Computed values

Crystal, Symmetry, Case, Theory, Result
trigonal Sc2InN3, "P-3m1, #164", +0.5% [0001] uniaxial strain, DFT (r2SCAN), lowest optical phonon at the zone centre (negative if imaginary) 122.4 cm⁻¹; mean lattice thermal conductivity at 300 K 13.60 W/(m K); lattice thermal conductivity across the c axis at 300 K 15.04 W/(m K); lattice thermal conductivity along the c axis at 300 K 10.70 W/(m K); mean lattice thermal conductivity at 300 K with a single isotope of each element 13.61 W/(m K)
LiHfPtGa, F-43m, -, MACE-MPA-0 (machine-learned potential), lowest optical phonon at the zone centre (negative if imaginary) 147.1 cm⁻¹
cubic perovskite calcium ferrate(IV), -, -, HSE12, lowest optical phonon at the zone centre (negative if imaginary) 110.8 cm⁻¹
hexagonal La2CuZnSi2, "P-6m2, #187", -, DFT-PBEsol, lowest optical phonon at the zone centre (negative if imaginary) 91.67 cm⁻¹; resistivity from phonons at 300 K (in the basal plane) 110.5 μΩ cm; resistivity from phonons at 300 K (along c) 549.8 μΩ cm; electron-phonon coupling constant λ 1.043; electrons' mean free path at 300 K 1.504 nm
Cu2ZrTe3, C2/m, -, DFT-PBEsol, lowest optical phonon at the zone centre (negative if imaginary) 41.81 cm⁻¹
trigonal RuW2AlN4, "P3m1, #156", -, DFT-PBEsol, lowest optical phonon at the zone centre (negative if imaginary) 55.81 cm⁻¹
trigonal Hf3S2Se2Te2, "P3m1, #156", "under biaxial strain of -2.25% in the (0001) plane, other dimensions fixed", r2SCAN+D3(BJ), lowest optical phonon at the zone centre (negative if imaginary) 18.23 cm⁻¹
tetragonal BaZn4GeSi2, "P4/mmm, #123", -, DFT-PBEsol, lowest optical phonon at the zone centre (negative if imaginary) 41.00 cm⁻¹; resistivity from phonons at 300 K (in the basal plane) 28.18 μΩ cm; resistivity from phonons at 300 K (along c) 33.83 μΩ cm; electron-phonon coupling constant λ 0.360; electrons' mean free path at 300 K 9.004 nm